First-principles data

Task: estimate the r2SCAN+rVV10 result for Se8S (#5).
Answer: mean atomic volume 26.6 Å³ per atom

Task: estimate the r²SCAN result for Tm6TaO12 (#148).
Answer: mean atomic volume 12.9 Å³ per atom

Task: estimate the r²SCAN result for Cs7Ag4 (#143).
Answer: mean atomic volume 74.7 Å³ per atom

Task: estimate the rev-vdW-DF2 result for KSrLaTe7 (#63).
Answer: mean atomic volume 34.9 Å³ per atom

Q: What does r²SCAN give for Lu3HfN4 (#221)?
A: The mean atomic volume is 12.7 Å³ per atom.

Task: estimate the r²SCAN result for CsHf3SnBi4 (#191).
Answer: mean atomic volume 34.0 Å³ per atom

Task: estimate the HSE result for TiSi39C40 (#25).
Answer: mean atomic volume 10.3 Å³ per atom

Task: estimate the r2SCAN+rVV10 result for Ag2ZnSnTe4 (#82).
Answer: mean atomic volume 31.6 Å³ per atom